Within DFT (PBEsol), the (100) surface of TiMoSi2 (space group Pmn21) (5.9 Å film) is found to have a mean nearest-neighbour distance of 2.441 Å, a separation of the film's two opposite outermost atomic planes of 4.131 Å and a shortest interatomic distance d_min of 2.406 Å. The (010) surface of WSiC2 (space group Pmn21) (13.3 Å film) was studied in DFT (r2SCAN), where its E_vac − EF equals 4.69 eV.